Q: What does r2SCAN ΔSCF on r2SCAN+rVV10 geometries give for a C atom (in C8H25N4Ti, which has no bond to the surface; bonded to 3 H and N; one of 8 alike) of reacted Ti(NMe2)4 (turned into C8H25N4Ti (with H from the slab, with no bond to the surface)) on Ru(0001), with a full layer of H in fcc hollows (coverage 0.99 per nm²) (remark: not checked against measurements; other products may be lower; the hole is probably overscreened in this small cell; a charge-transfer final state, so the main line may lie higher)?
A: The ΔBE(C 1s) relative to C bound to 3 H and N in TDMAT vapor, with the surface's pre-adsorption work function φ added is 1.08 eV and the final-state (screening) part of the C 1s shift (relative to C bonded to 3 H and N in gaseous Ti(NMe2)4, after adding the adsorbate-free surface's work function) is -1.54 eV.

Q: What does r2SCAN+rVV10 give for the reaction SiH3CH3(g) → SiH2CH3* + H* (dissociative adsorption) at two neighbouring atoms of a step's edge (bare Si and bare Si) on otherwise H-covered 4H-SiC(000-1) with bilayer steps (2.62 nm² cell) (remark: its electronic state is in doubt)?
A: The change in activation energy on including ZPE, with the adsorbed state as the initial state is -0.03 eV.

Task: estimate the HSE06-D3(BJ)//r2SCAN+rVV10 result for the reaction Ru(tmm)(CO)3 → Ru(tmm)(CO)2* + CO (Ru(tmm)(CO)3 = tricarbonyl(trimethylenemethane)ruthenium) at a full inhibitor layer of butanethiol (bound by BuSH + OH* → C4H9S* + H2O; 3.1 per nm²) on non-crystalline Ta$_2$O$_5$ with 4.7 surface OH groups per square nanometer (surface cell area 1.27 nm²) (remark: not checked against measurements; from a constrained structure, not a true saddle; one patch of a glass that a learned potential made; the slab has a lower form).
Answer: ΔE$_{TS}$ (vs. separated reactants) 1.19 eV, energy barrier with respect to the adsorbed state 1.86 eV and ΔE$_{TS}$, inhibited minus uninhibited surface, each at its best site 0.54 eV

Q: What does BEEF-vdW on rev-vdW-DF2 geometries give for an ordered monolayer of the thiol C11H24S (R-SH → RS* + ½ H2, R = undecyl) on bare Mo(110) (3.58 molecules per nm², 1 per cell) (remark: not checked against measurements)?
A: The average reaction energy per adsorbate (uncoated surface and gas as reference, negative = favourable) is -2.95 eV and the Φ$_{bare}$ is 4.79 eV.